First-principles data

orthorhombic Ba₃BiP [Pnma, No. 62] was studied in r²SCAN+rVV10, where its m*_DOS (electrons) equals 0.22 mₑ, its effective conduction band density of states (300 K) equals 2.6e+18 cm^-3, its energy distance from the lowest conduction band to the next equals 0.43 eV, its hole effective mass mp* equals 1.6 mₑ, its density-of-states mass md* for holes equals 2.2 mₑ and its hole effective density of states (Nv) at 300 K equals 8e+19 cm^-3.

tetragonal Tl₂HgSiTe₄ [I-42m, No. 121] was studied in r²SCAN+rVV10, where its m*_DOS (electrons) equals 0.48 mₑ, its effective conduction band density of states (300 K) equals 8.3e+18 cm^-3, its energy distance from the lowest conduction band to the next equals 1.31 eV, its hole effective mass mp* equals 0.56 mₑ, its density-of-states mass md* for holes equals 0.76 mₑ and its hole effective density of states (Nv) at 300 K equals 1.7e+19 cm^-3.

Rb2PdPt2S4 [Fmmm] was studied in r²SCAN+rVV10, where its m*_DOS (electrons) equals 1.7 mₑ, its effective conduction band density of states (300 K) equals 5.5e+19 cm^-3, its energy distance from the lowest conduction band to the next equals 0.81 eV, its hole effective mass mp* equals 1.3 mₑ, its density-of-states mass md* for holes equals 1.3 mₑ and its hole effective density of states (Nv) at 300 K equals 3.6e+19 cm^-3.

Within DFT (r2SCAN), Li10B14O25Br2 [F23] is found to have a m*_DOS (electrons) of 1.7 mₑ, an effective conduction band density of states (300 K) of 5.3e+19 cm^-3, an energy distance from the lowest conduction band to the next of 0.94 eV, a hole effective mass mp* of 30 mₑ, a density-of-states mass md* for holes of 21 mₑ and a hole effective density of states (Nv) at 300 K of 2.3e+21 cm^-3.

Within DFT (r2SCAN), monoclinic Ag₂CuPtO₄ [P2/m, No. 10] is found to have a m*_DOS (electrons) of 1.2 mₑ, an effective conduction band density of states (300 K) of 3.3e+19 cm^-3, a separation between the lowest conduction band and the next one of the same spin of 0.28 eV, a hole effective mass mp* of 2.1 mₑ, a density-of-states mass md* for holes of 4.0 mₑ and a hole effective density of states (Nv) at 300 K of 2e+20 cm^-3.

Within DFT (r2SCAN), rhombohedral KCu(CO₃)₂ [R-3, No. 148] is found to have a m*_DOS (electrons) of 20 mₑ, an effective conduction band density of states (300 K) of 2.3e+21 cm^-3, a separation between the lowest conduction band and the next one of the same spin of 0.00 eV, a spin splitting between the conduction band edges of 4.56 eV, a hole effective mass mp* of 3.9 mₑ and a density-of-states mass md* for holes of 8.6 mₑ.

trigonal CaMgCoF₆ [P-31c, No. 163] was studied in r²SCAN+U, where its m*_DOS (electrons) equals 30 mₑ, its effective conduction band density of states (300 K) equals 4.2e+21 cm^-3, its separation between the lowest conduction band and the next one of the same spin equals 0.00 eV, its spin splitting between the conduction band edges equals 1.01 eV, its density-of-states mass md* for holes equals 29 mₑ and its hole effective density of states (Nv) at 300 K equals 3.9e+21 cm^-3.

ferroelectric CsH₂AsO₄ was studied in DFT (r2SCAN), where its m*_DOS (electrons) equals 0.51 mₑ, its effective conduction band density of states (300 K) equals 9.2e+18 cm^-3, its energy distance from the lowest conduction band to the next equals 2.14 eV, its hole effective mass mp* equals 13 mₑ, its density-of-states mass md* for holes equals 10 mₑ and its hole effective density of states (Nv) at 300 K equals 7.9e+20 cm^-3.

rhombohedral FeGaF₆ [R-3, No. 148] was studied in r²SCAN+U, where its m*_DOS (electrons) equals 32 mₑ, its effective conduction band density of states (300 K) equals 4.5e+21 cm^-3, its separation between the lowest conduction band and the next one of the same spin equals 0.00 eV, its hole effective mass mp* equals 2.5 mₑ, its density-of-states mass md* for holes equals 4.4 mₑ and its hole effective density of states (Nv) at 300 K equals 2.3e+20 cm^-3.

KNaLi2(SO4)2 [P212121] was studied in DFT (r2SCAN), where its m*_DOS (electrons) equals 0.60 mₑ, its effective conduction band density of states (300 K) equals 1.2e+19 cm^-3, its energy distance from the lowest conduction band to the next equals 0.15 eV, its hole effective mass mp* equals 10 mₑ, its density-of-states mass md* for holes equals 13 mₑ and its hole effective density of states (Nv) at 300 K equals 1.2e+21 cm^-3.

Within r²SCAN+U+rVV10, NaAgMnBr6 [P312] is found to have a m*_DOS (electrons) of 10 mₑ, an effective conduction band density of states (300 K) of 8.2e+20 cm^-3, a separation between the lowest conduction band and the next one of the same spin of 0.03 eV, a hole effective mass mp* of 10 mₑ, a density-of-states mass md* for holes of 9.7 mₑ and a hole effective density of states (Nv) at 300 K of 7.6e+20 cm^-3.

Within r²SCAN+U, tetragonal CrZrVO₆ [P4₂nm, No. 102] is found to have a m*_DOS (electrons) of 1.0 mₑ, an effective conduction band density of states (300 K) of 2.7e+19 cm^-3, a separation between the lowest conduction band and the next one of the same spin of 0.13 eV, a spin splitting between the conduction band edges of 0.44 eV, a hole effective mass mp* of 3.0 mₑ and a density-of-states mass md* for holes of 3.9 mₑ.

Within r²SCAN+U, monoclinic BaV₁₀O₁₇ [C2/c, No. 15] is found to have a m*_DOS (electrons) of 6.0 mₑ, an effective conduction band density of states (300 K) of 3.6e+20 cm^-3, a separation between the lowest conduction band and the next one of the same spin of 0.00 eV, a spin splitting between the conduction band edges of 0.48 eV, a hole effective mass mp* of 24 mₑ and a density-of-states mass md* for holes of 11 mₑ.

cubic Rb₆BaBr₈ [Fm-3m, No. 225] was studied in r²SCAN+rVV10, where its m*_DOS (electrons) equals 0.40 mₑ, its effective conduction band density of states (300 K) equals 6.3e+18 cm^-3, its energy distance from the lowest conduction band to the next equals 0.71 eV, its hole effective mass mp* equals 9.2 mₑ, its density-of-states mass md* for holes equals 12 mₑ and its hole effective density of states (Nv) at 300 K equals 9.8e+20 cm^-3.

Cs2Sc2UTe6 [C2/m] was studied in r²SCAN+rVV10, where its m*_DOS (electrons) equals 7.5 mₑ, its effective conduction band density of states (300 K) equals 5.1e+20 cm^-3, its separation between the lowest conduction band and the next one of the same spin equals 0.06 eV, its hole effective mass mp* equals 0.78 mₑ, its density-of-states mass md* for holes equals 1.3 mₑ and its hole effective density of states (Nv) at 300 K equals 3.7e+19 cm^-3.

tetragonal K₂Zn₆O₇ [P4₂/mnm, No. 136] was studied in DFT (r2SCAN), where its m*_DOS (electrons) equals 0.28 mₑ, its effective conduction band density of states (300 K) equals 3.7e+18 cm^-3, its energy distance from the lowest conduction band to the next equals 1.50 eV, its hole effective mass mp* equals 2.6 mₑ, its density-of-states mass md* for holes equals 5.7 mₑ and its hole effective density of states (Nv) at 300 K equals 3.5e+20 cm^-3.

Within r²SCAN+rVV10, rhombohedral ZrHTeI [R3m, No. 160] is found to have a m*_DOS (electrons) of 3.0 mₑ, an effective conduction band density of states (300 K) of 1.3e+20 cm^-3, an energy distance from the lowest conduction band to the next of 0.57 eV, a hole effective mass mp* of 0.67 mₑ, a density-of-states mass md* for holes of 2.6 mₑ and a hole effective density of states (Nv) at 300 K of 1.1e+20 cm^-3.

Within r²SCAN+U+rVV10, NaCdCrCl6 [P-31c] is found to have a m*_DOS (electrons) of 13 mₑ, an effective conduction band density of states (300 K) of 1.2e+21 cm^-3, a separation between the lowest conduction band and the next one of the same spin of 0.00 eV, a hole effective mass mp* of 5.0 mₑ, a density-of-states mass md* for holes of 4.6 mₑ and a hole effective density of states (Nv) at 300 K of 2.5e+20 cm^-3.

monoclinic C₁₃H₁₃NO₂ [P2₁, No. 4] was studied in r²SCAN+rVV10, where its m*_DOS (electrons) equals 2.9 mₑ, its effective conduction band density of states (300 K) equals 1.3e+20 cm^-3, its energy distance from the lowest conduction band to the next equals 0.04 eV, its hole effective mass mp* equals 4.3 mₑ, its density-of-states mass md* for holes equals 3.9 mₑ and its hole effective density of states (Nv) at 300 K equals 1.9e+20 cm^-3.

orthorhombic ordered Cd₀.₇₅Zn₀.₂₅O [Pmn2₁, No. 31] was studied in DFT (r2SCAN), where its m*_DOS (electrons) equals 0.082 mₑ, its effective conduction band density of states (300 K) equals 5.8e+17 cm^-3, its energy distance from the lowest conduction band to the next equals 4.04 eV, its hole effective mass mp* equals 1.8 mₑ, its density-of-states mass md* for holes equals 2.5 mₑ and its hole effective density of states (Nv) at 300 K equals 9.9e+19 cm^-3.

Within DFT (r2SCAN), Tb5O4(SeO3)2Cl3 [C2/m] is found to have a m*_DOS (electrons) of 3.4 mₑ, an effective conduction band density of states (300 K) of 1.6e+20 cm^-3, an energy distance from the lowest conduction band to the next of 0.25 eV, a hole effective mass mp* of 2.0 mₑ, a density-of-states mass md* for holes of 7.8 mₑ and a hole effective density of states (Nv) at 300 K of 5.4e+20 cm^-3.

monoclinic Zn₂Ge₃O₈ [C2/m, No. 12] was studied in DFT (r2SCAN), where its m*_DOS (electrons) equals 0.29 mₑ, its effective conduction band density of states (300 K) equals 4e+18 cm^-3, its energy distance from the lowest conduction band to the next equals 3.69 eV, its hole effective mass mp* equals 2.0 mₑ, its density-of-states mass md* for holes equals 4.0 mₑ and its hole effective density of states (Nv) at 300 K equals 2e+20 cm^-3.

orthorhombic La₃SbS₆ [Cmc2₁, No. 36] was studied in r²SCAN+rVV10, where its m*_DOS (electrons) equals 2.0 mₑ, its effective conduction band density of states (300 K) equals 7.2e+19 cm^-3, its energy distance from the lowest conduction band to the next equals 0.28 eV, its hole effective mass mp* equals 3.3 mₑ, its density-of-states mass md* for holes equals 5.9 mₑ and its hole effective density of states (Nv) at 300 K equals 3.6e+20 cm^-3.

KCu2TcBr8 [P-1] was studied in r²SCAN+rVV10, where its m*_DOS (electrons) equals 5.0 mₑ, its effective conduction band density of states (300 K) equals 2.8e+20 cm^-3, its separation between the lowest conduction band and the next one of the same spin equals 0.78 eV, its hole effective mass mp* equals 6.0 mₑ, its density-of-states mass md* for holes equals 6.8 mₑ and its hole effective density of states (Nv) at 300 K equals 4.5e+20 cm^-3.